Q: What does G0W0@r2SCAN (with r2SCAN's spin-orbit coupling added) give for Pb₃Ti₂O₇ (No. 139)?
A: The calculated G0W0+SOC direct band gap is 3.04 eV and the lowest direct bandgap relative to the fundamental bandgap (one-shot GW with spin-orbit interaction) is 0.21 eV.

Q: What does hybrid DFT (HSE06) give for NaAgCdSe2 (P3m1)?
A: The calculated E_g^dir is 0.74 eV.

Q: What does G0W0@HSE06 with spin-orbit coupling give for HfSe (No. 187)?
A: The G0W0 class margin is 0.48 eV.

Q: What does r2SCAN+rVV10 give for the Nd₃Ni₂Al₅(310) surface (No. 127) (no spin)?
A: The γ_surf is 1.5 J m-2.